First-principles data

- Si: silicon with 2 O added, structure 0fd51a: PBEsol energy relative to the initial configuration -0.69 eV